First-principles data

Co2NiAl in I-4m2, (100) surface, 3.6 Å film; PBEsol+SOC; E<sub>surf</sub> 2.48 J m-2
Hf2NbC3 in I4/mmm, (001) surface, 20.4 Å film; HSE06 hybrid DFT; mean density of states in a window of roughly ±0.2 eV centred on E<sub>F</sub> 0.153 states/eV per atom
Mn2Sn3O8 in C2/m, (110) surface, 10.5 Å film; HSE12s (remark: doubtful: this k-mesh is coarse for a metal); E<sub>vac</sub> − E<sub>CBM</sub> 4.69 eV
MgSnN2 in Pna21, (100) surface, 5.9 Å film; PET-OMat-S (machine-learned potential); E<sub>surf</sub> 1.41 J m-2
Ca<sub>3</sub>Mg<sub>4</sub>Ge<sub>4</sub> in C2/m, no. 12, Zn substituting for Ge (6-fold site), on 1 of 12 sublattice sites; SevenNet-l3i5 (machine-learned potential); energy of substitution 0.89 eV
LaPt2B2C in I4/mmm, P substituting for C, 1 in 5; r2SCAN meta-GGA; energy of substitution 0.78 eV
La<sub>2</sub>Au<sub>3</sub>Al<sub>4</sub>Si<sub>2</sub> in Cmmm, no. 65, neutral La self-interstitial, 33-atom host supercell, chemical potentials taken from the elemental phases; DFT (PBEsol); defect formation energy 2.33 eV
Sc<sub>3</sub>As<sub>2</sub>S, (10-10)-oriented slab, ~10 Å slab cut parallel to {211} of the cubic parent structure, with In occupying the outermost Sc sites; EV93; vacuum work function 4.27 eV
In<sub>5</sub>AlP<sub>2</sub>As<sub>4</sub> in P3m1, no. 156; r2SCAN+D3(BJ); ΔE<sub>f</sub> -0.38 eV atom⁻¹
Ti2Sn3S6Se4 in C2/m, sheet, 1 layer; rVV10; vacuum work function 6.06 eV
Cs<sub>2</sub>K<sub>2</sub>SnGeF<sub>12</sub> in C2, no. 5; SevenNet-l3i5 (machine-learned potential); Voigt–Reuss–Hill shear modulus 6.86 GPa; VRH Young's modulus 18.03 GPa; maximum phonon frequency at Γ (simulation cell) 559.3 cm-1; mixing energy relative to CsKSnF<sub>6</sub> and CsKGeF<sub>6</sub> in the P312 structure 0.916 meV atom⁻¹; Poisson's ratio (Hill) 0.314; polycrystalline longitudinal sound velocity 2.880 km/s
Ga2TeS in Cm, Si substituting for Ga (site 1 of 6), 1 in 18; HSE06+D3(BJ) (remark: doubtful); energy of substitution 1.83 eV